Formula; Method; Remark; Energy with respect to the bulk monoclinic (P21/c) phase [meV per cation]
bulk tetragonal (P42/nmc) HfO2; one-shot HSE06 on r²SCAN+rVV10 orbitals and geometries; not checked against measurements; 155.5